Ir (Fm-3m), cleavage along a (111) plane doped with Ga at Ir sites, Γ_Ga = 3.91 nm⁻² (1 per 4 primitive 2D cells), cell charge q = 0, cleaved between atomic planes spaced by 2.22 Å by RPBE on rescaled r2SCAN geometries (remark: the same calculation in r2SCAN missed its lab check) -> change in relaxed ideal work of fracture per Ga atom (energy at the new surface minus that in the bulk, negative if embrittling) -0.55 eV, relative change in relaxed work of separation with respect to the pure crystal -8.2 %